DFT results

Within r2SCAN on HSE06 geometries, Fe on In's site in bixbyite In2O3 (space group Ia-3) (charge +2, spin 3/2, on the In site with 6 O at a mean 2.18 Å, about S6 symmetry, nucleus: O with 1 Fe at 1.91 Å and 3 In at 2.25 to 2.33 Å, 1.91 Å from the atom with the most spin, mean of 6 alike) (remark: in a test radical the isotropic part was over 25% off the all-electron value) is found to have an isotropic ¹⁷O hyperfine coupling a of -5.03 MHz and an axial ¹⁷O hyperfine coupling b (A∥ = a + 2b) of 4.37 MHz.
Hf on Si's site next to interstitial H in alpha-quartz SiO2 (space group P3221) (charge 0, spin 1/2, about C1 symmetry, nucleus: O with 2 Si at 1.61 Å, 2.46 Å from the atom with the most spin) was studied in HSE (remark: this charge is never the stable one), where its isotropic ¹⁷O hyperfine coupling a equals -16.0 MHz, its axial ¹⁷O hyperfine coupling b (A∥ = a + 2b) equals -2.83 MHz, its quadrupole coupling eQVzz/h of ¹⁷O equals -5.39 MHz, its field-gradient asymmetry η equals 0.22, its net spin on the atom (in its Voronoi cell) equals 0.015 electrons and its net s spin on the atom (in its PAW sphere) equals 0.002 electrons.
Within HSE, an aluminum atom occupying a gallium lattice site neighboring interstitial oxygen in IGZO (space group P2/m) (Ga and Zn ordered in rows, charge +1, spin 1/2, about Cs symmetry, nucleus: O with 1 O at 1.31 Å and 2 In at 2.27 Å, part of the defect, 1.31 Å from the atom with the most spin) is found to have an isotropic ¹⁷O hyperfine coupling a of -34.4 MHz, an axial ¹⁷O hyperfine coupling b (A∥ = a + 2b) of -77.1 MHz, a quadrupole coupling eQVzz/h of ¹⁷O of 16.0 MHz, a field-gradient asymmetry η of 0.75, a net spin on the atom (in its Voronoi cell) of 0.426 electrons and a net s spin on the atom (in its PAW sphere) of 0.007 electrons.
Within r2SCAN on HSE06 geometries, a germanium atom occupying an aluminum lattice site neighboring an oxygen-site vacancy in alpha-aluminum oxide (charge 0, spin 1/2, about C1 symmetry, nucleus: O with 3 Al at 1.84 to 1.97 Å and 1 Ge at 1.95 Å, 1.95 Å from the atom with the most spin) (remark: in a test radical the isotropic part was over 25% off the all-electron value) is found to have an isotropic ¹⁷O hyperfine coupling a of -55.6 MHz and an axial ¹⁷O hyperfine coupling b (A∥ = a + 2b) of -7.62 MHz.
A titanium atom occupying a hafnium lattice site neighboring an oxygen-site vacancy in monoclinic hafnia (charge +1, spin 1/2, on the O site with 3 Hf at a mean 2.08 Å, about C1 symmetry, nucleus: O with 1 Ti at 2.02 Å and 3 Hf at 2.14 to 2.23 Å, 2.02 Å from the atom with the most spin) was studied in r2SCAN on HSE06 geometries (remark: in a test radical the isotropic part was over 25% off the all-electron value), where its isotropic ¹⁷O hyperfine coupling a equals -4.39 MHz and its axial ¹⁷O hyperfine coupling b (A∥ = a + 2b) equals -2.93 MHz.
Within PBEsol on HSE06 geometries, a copper atom occupying a hafnium lattice site in HZO (space group Pc) (polar orthorhombic phase, Hf and Zr in alternate (001) planes, charge 0, spin 3/2, about C1 symmetry, nucleus: O with 1 Cu at 2.05 Å, 2 Zr at 2.13 to 2.33 Å and 1 Hf at 2.24 Å, 2.05 Å from the atom with the most spin) (remark: a lower, rearranged state exists) is found to have an isotropic ¹⁷O hyperfine coupling a of -14.1 MHz, an axial ¹⁷O hyperfine coupling b (A∥ = a + 2b) of -8.30 MHz, a quadrupole coupling eQVzz/h of ¹⁷O of -3.24 MHz and a net spin on the atom (in its Voronoi cell) of 0.154 electrons.
Within PBEsol on HSE06 geometries, a copper atom occupying a titanium lattice site in rutile titanium dioxide (space group P42/mnm) (charge -1, spin 1, about D2h symmetry, nucleus: O with 2 Ti at 1.91 to 1.92 Å and 1 Cu at 1.99 Å, 1.99 Å from the atom with the most spin, mean of 2 alike) is found to have an isotropic ¹⁷O hyperfine coupling a of -27.3 MHz, an axial ¹⁷O hyperfine coupling b (A∥ = a + 2b) of -9.23 MHz, a quadrupole coupling eQVzz/h of ¹⁷O of -4.11 MHz and a net spin on the atom (in its Voronoi cell) of 0.119 electrons.
Within HSE, a vacancy of Ge in rutile GeO2 (space group P42/mnm) (charge 0, spin 1, about Cs symmetry, nucleus: O with 3 Ge at 1.83 to 1.90 Å, 4.49 Å from the atom with the most spin, mean of 2 alike) (remark: a lower, rearranged state exists; the state is in doubt; the ground state is unsure) is found to have an isotropic ¹⁷O hyperfine coupling a of -2.43 MHz, an axial ¹⁷O hyperfine coupling b (A∥ = a + 2b) of -0.76 MHz, a quadrupole coupling eQVzz/h of ¹⁷O of 7.50 MHz, a field-gradient asymmetry η of 0.16, a net spin on the atom (in its Voronoi cell) of 0.008 electrons and a net s spin on the atom (in its PAW sphere) of 0.001 electrons.
N on O's site in rutile SnO2 (space group P42/mnm) (charge 0, spin 1/2, about C2v symmetry, nucleus: O with 3 Sn at 2.06 to 2.07 Å, 2.93 Å from the atom with the most spin, mean of 4 alike, the higher in isotropic coupling's size of 2 such) was studied in DD-PBE0 on HSE06 geometries, where its isotropic ¹⁷O hyperfine coupling a equals -2.62 MHz, its axial ¹⁷O hyperfine coupling b (A∥ = a + 2b) equals -2.42 MHz, its quadrupole coupling eQVzz/h of ¹⁷O equals 6.48 MHz and its net spin on the atom (in its Voronoi cell) equals 0.012 electrons.
An aluminum atom occupying a zinc lattice site neighboring a zinc-site vacancy in zincite (zinc oxide) (charge 0, spin 1/2, about C1 symmetry, nucleus: O with 4 Zn at 1.97 to 1.99 Å, 3.0 Å from the atom with the most spin) was studied in PBEsol on HSE06 geometries, where its isotropic ¹⁷O hyperfine coupling a equals -0.76 MHz, its axial ¹⁷O hyperfine coupling b (A∥ = a + 2b) equals -6.01 MHz, its quadrupole coupling eQVzz/h of ¹⁷O equals -0.57 MHz and its net spin on the atom (in its Voronoi cell) equals 0.035 electrons.
Within DD-PBE0 on HSE06 geometries, a magnesium atom occupying a gallium lattice site neighboring a hydrogen interstitial defect in beta-gallium(III) oxide (space group C2/m) (charge +1, spin 1/2, on the Ga site with 6 O at a mean 2.00 Å, about C1 symmetry, nucleus: O with 2 Ga at 1.92 to 2.11 Å and 1 Mg at 2.13 Å, with the most spin) is found to have an isotropic ¹⁷O hyperfine coupling a of -54.1 MHz, an axial ¹⁷O hyperfine coupling b (A∥ = a + 2b) of -131 MHz, a quadrupole coupling eQVzz/h of ¹⁷O of -14.2 MHz and a net spin on the atom (in its Voronoi cell) of 0.888 electrons.
Within HSE, a nitrogen interstitial defect in baddeleyite (zirconium dioxide) (charge +2, spin 1/2, about C1 symmetry, nucleus: O with 1 N at 1.35 Å and 3 Zr at 2.24 to 2.46 Å, 1.35 Å from the atom with the most spin) is found to have an isotropic ¹⁷O hyperfine coupling a of -17.3 MHz, an axial ¹⁷O hyperfine coupling b (A∥ = a + 2b) of -26.8 MHz, a quadrupole coupling eQVzz/h of ¹⁷O of -11.5 MHz, a field-gradient asymmetry η of 0.19, a net spin on the atom (in its Voronoi cell) of 0.140 electrons and a net s spin on the atom (in its PAW sphere) of 0.003 electrons.